cubic Zn12Fe (Im-3, No. 204) by r2SCAN => calculated band gap 0.00 eV
Pd7PbP2 (I4/mmm), -1.2% biaxial strain in the (001) plane by WC => calculated band gap 0.00 eV
Zr2Sn2S5Se3 (P3m1), at 8 GPa by HSE06+D3 => calculated band gap 0.72 eV
trigonal MgCd5Se4Te2 (P3m1, No. 156), +0.8% [11-20] uniaxial strain by HSE06 => calculated band gap 1.05 eV
tetragonal PdHf2As4 (P-4m2, No. 115), applied [110]–[001] shear of +2.25% by sX-LDA => calculated band gap 0.00 eV
orthorhombic Pb3InPd2 (Fmm2, No. 42) by HSE06 => calculated band gap 0.00 eV
monoclinic SnMgSi2O7 (C2, No. 5) by sX-LDA => calculated band gap 5.27 eV
monoclinic GaMgF5 (C2/c, No. 15), -1.2% isotropic strain within the (100) plane by r2SCAN => calculated band gap 6.38 eV
tetragonal TaFePb2O6 (P4/mmm, No. 123), biaxially strained by -3.6% in the (110) plane, cell otherwise fixed by PBEsol (remark: not the ground state) => calculated band gap 0.00 eV
HgAg5Zn2 (I4/mmm) by r2SCAN-L => calculated band gap 0.00 eV
orthorhombic Ni2CoMoSi5 (Imm2, No. 44), biaxially strained by +2% in the (100) plane, cell otherwise fixed by r2SCAN => calculated band gap 0.00 eV
NiN4H6O4 (C2/m), at 2 GPa by r2SCAN+rVV10 => calculated band gap 1.65 eV